DFT results

calcium-doped wurtzite Zn0.67Mg0.33O (16.7% of cation sites), unstressed, disorder represented by a single Zn24Mg16Ca8O48 quasirandom cell | r2SCAN+rVV10 | average Z*_Born(O) for directions perpendicular to c -1.99 e | mean Z*_zz of O (z ∥ c) -2.04 e